First-principles data

Q: What does PBE0-D4//rev-vdW-DF2 give for gaseous WBr4S in the saturated vapor over solid W2Br8S2 (P21/c molecular crystal with 2 formula units in the primitive unit cell) (remark: the same calculation in rev-vdW-DF2 missed its lab check on differences between like compounds; melting and decomposition are ignored; the crystal's vibrations may need more k-points)?
A: The vapour-phase mole fraction at the temperature where the vapour pressure reaches 1 Torr is 1.

Q: What does HSE06 (relaxed in HSE06) give for interstitial O in amorphous In-Ga-Zn oxide (In:Ga:Zn = 1:4:1) (at a site where it rests at charge 0 as a peroxide ion, with O bonded to Ga at 1.84 Å, Zn at 2.04 Å, and O bonded to In at 2.22 Å, Ga at 2.28 Å, Fermi level at the conduction band minimum, against ½O2) (remark: a learned potential made the glass; not checked against measurements, and a related check on crystals missed; one site in one model; includes a lasting rearrangement of the glass; a lower form of another sort isn't counted)?
A: The formation energy in charge state -1 is 0.07 eV.

Task: estimate the DD-r2SCAN result for Pd on Si's site in 4H-SiC (space group P63mc) (on the hexagonal site of Si, net spin 0 μB at charge +2 and 1 μB at charge +1) (remark: such barriers missed their lab check, and real ones can be far lower).
Answer: classical barrier for hole capture at charge state +1 (configuration-coordinate diagram) 0.04 eV and Eb (Marcus), hole capture, q = +1 0.03 eV

Task: estimate the transition-state theory on ωB97M(2)//PBE0-D3(BJ) result for the gas-phase reaction Nb(NtBu)(NMe2)3 → Nb(NtBu)H(NMe2)2 + MeN=CH2 (remark: not checked against measurements; the saddle lies below the separated products).
Answer: decadic logarithm of k∞ in s⁻¹ at a temperature of 200 °C -6.4, decadic logarithm of k∞ in s⁻¹ at a temperature of 300 °C -2.9 and decadic logarithm of k∞ in s⁻¹ at a temperature of 400 °C -0.5